Computed values

- gaseous Hf(SiH3)4, name: tetrakis(silyl)hafnium: ωB97X-D3(BJ) ZPE 2.562 eV
- gaseous CoCl2⁻, triplet, anion of: cobalt dichloride: ωB97X-D3(BJ) ZPE 0.055 eV
- gaseous TiF3(NH3)⁺, singlet, cation of: amminetrifluorotitanium: ωB97X-D3(BJ) ZPE 1.270 eV, lowest harmonic vibrational frequency 80 cm-1, maximum harmonic vibrational wavenumber 3518 cm-1
- gaseous RuCl⁻, quintet, anion of: ruthenium monochloride: ωB97X-D3(BJ) ZPE 0.016 eV, harmonic frequency 256 cm-1
- gaseous Mo(CO)(PF3), name: carbonyl(trifluorophosphine)molybdenum: ωB97X-D3(BJ) (remark: a ground state's spin is unsure) ZPE 0.507 eV, lowest harmonic vibrational frequency 12 cm-1, maximum harmonic vibrational wavenumber 2003 cm-1
- gaseous Al(NH2)3⁺, doublet, cation of: triamidoaluminium: ωB97X-D3(BJ) ZPE 2.071 eV
- gaseous GaCl2(NH2)⁻, doublet, anion of: amidodichlorogallium: ωB97X-D3(BJ) ZPE 0.728 eV, lowest harmonic vibrational frequency 94 cm-1, maximum harmonic vibrational wavenumber 3614 cm-1
- gaseous SiF2Cl⁺, singlet, cation of: chlorodifluorosilyl radical: ωB97X-D3(BJ) ZPE 0.228 eV
- gaseous GaMe2(iBu)⁻, doublet, anion of: isobutyldimethylgallium: ωB97X-D3(BJ) (remark: the ion is at best metastable) ZPE 5.203 eV
- gaseous AlMe(nBu)⁺, singlet, cation of: butyl(methyl)aluminium: ωB97X-D3(BJ) ZPE 4.330 eV
- gaseous TeH(OMe), name: hydrido(methoxo)tellurium: ωB97X-D3(BJ) ZPE 1.322 eV, lowest harmonic vibrational frequency 163 cm-1, maximum harmonic vibrational wavenumber 3128 cm-1
- gaseous MnH(CO)3, name: tricarbonylhydridomanganese: ωB97X-D3(BJ) (remark: a ground state's spin is unsure) ZPE 0.833 eV, lowest harmonic vibrational frequency 47 cm-1, maximum harmonic vibrational wavenumber 2203 cm-1
- gaseous Ga(AsH3), name: (arsine)gallium: ωB97X-D3(BJ) ZPE 0.630 eV, lowest harmonic vibrational frequency 118 cm-1, maximum harmonic vibrational wavenumber 2294 cm-1
- gaseous Te(iPr), name: isopropyltellurium: ωB97X-D3(BJ) (remark: a structure keeps a stray imaginary mode) ZPE 2.538 eV
- gaseous Rh(thd)(CO)2, name: dicarbonyl(2,2,6,6-tetramethyl-3,5-heptanedionato)rhodium: ωB97X-D3(BJ) ZPE 8.227 eV
- gaseous Rh(C2H4)2, name: bis(ethylene)rhodium: ωB97X-D3(BJ) ZPE 2.910 eV
- gaseous MoI3, name: molybdenum triiodide: ωB97X-D3(BJ) ZPE 0.056 eV
- gaseous InMe(SiH3)⁻, singlet, anion of: methyl(silyl)indium: ωB97X-D3(BJ) ZPE 1.532 eV
- gaseous AsO2I, name: iododioxoarsenic: ωB97X-D3(BJ) ZPE 0.190 eV
- gaseous CuCl(OH2)⁺, doublet, cation of: aquachlorocopper: ωB97X-D3(BJ) ZPE 0.698 eV, lowest harmonic vibrational frequency 50 cm-1, maximum harmonic vibrational wavenumber 3866 cm-1
- gaseous tBu⁺, singlet, cation of: tert-butyl radical: ωB97X-D3(BJ) ZPE 3.196 eV
- gaseous GeI4⁺, doublet, rearranged, cation of: germanium tetraiodide: ωB97X-D3(BJ) ZPE 0.087 eV, lowest harmonic vibrational frequency 49 cm-1, maximum harmonic vibrational wavenumber 337 cm-1
- gaseous MnMe, name: methylmanganese: ωB97X-D3(BJ) (remark: a ground state's spin is unsure) ZPE 0.914 eV, lowest harmonic vibrational frequency 435 cm-1, maximum harmonic vibrational wavenumber 3098 cm-1
- gaseous ReF⁻, sextet, anion of: rhenium monofluoride: ωB97X-D3(BJ) ZPE 0.026 eV, harmonic frequency 427 cm-1